Calculated properties

Calculations on CsRb2IrO4 (I-4m2) with PBE0 yield a magnetic moment per atom of 0.25 μB/atom.
With rVV10, we obtain for C4H5NO4S (P-1) (remark: doubtful) an electron band mass of 2.89 mₑ.
Calculations on PtAg$_{15}$ (P$\bar{6}$m2) with r2SCAN yield a density of states within about 0.4 eV of the Fermi energy of 0.282 states/eV per atom.
With LDA, we obtain for Nb$_{4}$Ni (Fmmm) a density of states within about 0.2 eV of the Fermi energy of 1.010 states/eV per atom.
Calculations on Al$_{7}$N$_{2}$P$_{5}$ (I$\bar{4}$m2) (same cell size and shape as Ga$_{7}$N$_{2}$P$_{5}$) with LAK yield an electron band mass of 0.30 mₑ.
With r2SCAN, we obtain for AuCu3-type USn$_{3}$ (remark: not the ground state; doubtful) a bulk modulus K of 61 GPa.
With HSE06, we obtain for SrSe (Pm$\bar{3}$m) (same cell size and shape as BaSe) a mean NN distance of 3.435 Å and an avg. NN distance at the Sr site (8 neighbors) of 3.435 Å.
Calculations on RhNiAgAl$_{3}$ (Amm2) with r2SCAN yield a formation enthalpy of -0.58 eV/atom.
Calculations on Pb$_{5}$HgSeTe$_{5}$ (P3m1) with PET-OMAD-S (machine-learned potential) yield an atomic volume of 31.5 Å³/atom.
Calculations on Mn$_{5}$Co (Cmmm) with MEAM (force field) yield a bulk modulus K of 148 GPa.
Calculations on GaAl$_{3}$N$_{2}$P$_{2}$ (P3m1) with PBEsol yield a VRH shear modulus G of 51.05 GPa, an E$_{Hill}$ of 133.3 GPa, an elastic stiffness coefficient c$_{11}$ of 177.2 GPa, an elastic stiffness coefficient c$_{12}$ of 72.25 GPa, an elastic stiffness coefficient c$_{13}$ of 75.45 GPa and an elastic stiffness coefficient c$_{33}$ of 234.4 GPa.
Calculations on Zn$_{2}$Cd$_{2}$S$_{2}$SeTe (Aem2) with PBE0 yield a calculated VBM–CBM gap of 2.34 eV.
With rMS-RPBEl, we obtain for TaNbAsO$_{7}$F (Amm2) an atomic volume of 11.6 Å³/atom.
With PBEsol+D3(BJ), we obtain for C$_{8}$H$_{24}$Cl$_{2}$CuN$_{4}$O$_{8}$ (P$\bar{1}$) a magnetic moment per atom of 0.02 μB/atom.
With PBEsol, we obtain for ZrAl3-type MnPd$_{3}$ ((001) plane strained biaxially by -4.5%, remaining dimensions unchanged) a density of states within about 0.2 eV of the Fermi energy of 1.094 states/eV per atom, a DOS spin polarization near E$_{F}$ of 10.61 %, a maximum site-projected spin moment of 3.641 Bohr magnetons, a total energy per atom referenced to zero strain of 82.18 meV per atom and a direction-averaged in-plane stress σ$_{ip}$ (positive for tension) of -22.31 GPa. In experiments on unstrained MnPd3 (tetragonal, I4/mmm), the ordered moment is 4.1 μB (for Mn, 77 K).
Calculations on Cs$_{4}$Au$_{2}$PBi (Amm2) with HSE06 yield a calculated minimum direct energy gap of 1.512 eV and a median energy of optical excitations of 3.825 eV.
Calculations on Sn$_{3}$O$_{4}$ (Pbam) with PBEsol yield a VRH shear modulus G of 23.96 GPa, an E$_{Hill}$ of 60.35 GPa, a polycrystalline Poisson's ratio ν (Hill average) of 0.260, a longitudinal sound speed in the polycrystalline material of 3.423 km/s and a transverse acoustic velocity v$_{T}$ in polycrystalline form of 1.951 km/s.
Calculations on TaNb2Ni2Al7 (Cm) (+1.5% uniaxial strain along [010]) with r2SCAN yield a longest Al–X distance (X = first-shell neighbor) of 3.018 Å and an average transverse strain of -0.326 %.
With HSE03, we obtain for a nanosheet of Ge$_{2}$SSe$_{3}$ (remark: doubtful: this k-mesh is coarse for a metal) an electron affinity (EA) of 5.77 eV.
Calculations on SnZrV2Se8 (P2/m) (at 1 GPa) with HSE06+D3(BJ) yield a magnetic moment per atom of 0.17 μB/atom.
With PET-MAD-S 1.6+D3(BJ) (machine-learned potential), we obtain for CsK$_{2}$I$_{3}$ (P$\bar{3}$m1) a wavenumber of the lowest-lying optical phonon at the Brillouin zone centre (negative if imaginary) of 41.86 1/cm.
Calculations on alpha-KrF2 (I4/mmm) with rVV10 yield a calculated VBM–CBM gap of 2.53 eV.
With HSE06, we obtain for RbNa2P (Pmmn) (on the lattice of CsNa2P) a mean NN distance of 3.146 Å and an avg. NN distance at the Rb site (16 neighbors) of 4.043 Å.
Calculations on Ca2AsI (P3m1) with GW (G₀W₀@PBE) yield a calculated VBM–CBM gap of 2.95 eV.